LiAuO (No. 70), at 5 GPa / DFT (r2SCAN) / V/N 12 Å^3/atom
MgZnSSe (No. 25), +1% uniaxial strain along [001] / DFT (PBE) / V/N 23 Å^3/atom